Calculated properties

Compound  Space group  Functional  Largest coupling of a longitudinal thickness vibration [%]  Largest longitudinal piezoelectric strain coefficient [pC/N]  Largest longitudinal piezoelectric stress coefficient [C/m²]  Largest transverse coefficient e31,f of a clamped film [C/m²]  Largest longitudinal piezoelectric voltage coefficient [mV m/N]  Largest harvesting figure e31,f²/ε [GPa]
wurtzite MgS  P63mc  DFT (r2SCAN)  6.9  12.7  0.62  0.56  180.2  5.0